First-principles data

Within r2SCAN meta-GGA, a sheet of WSe$_2$ is found to have an electron work function of 4.44 eV. příbramite (CuSbSe2) [Pnma] (-2.4% biaxial strain in the (010) plane) was studied in PBEsol0, where its theoretical VBM–CBM gap equals 1.81 eV. As measured, CuSbSe2 (orthorhombic, Pnma) has an optical gap of 1.05 eV (single crystal, solvothermally grown). antiperovskite Fe$_3$GaC was studied in DFT (PBE), where its density equals 7.786 g/cm^3, its average nearest-neighbour interatomic distance equals 2.036 Å, its a equals 3.760 Å and its average distance from the Fe site to its 2 nearest neighbors equals 1.880 Å. C15 ZrV2 [Fd-3m] (-1% biaxial strain in the (110) plane) was studied in SCAN, where its N(E) within ~0.2 eV of E$_F$ equals 1.890 states/eV per atom, its strain energy equals -0.315 meV/atom and its average of the two in-plane principal stresses (tension taken as positive) equals -0.279 GPa.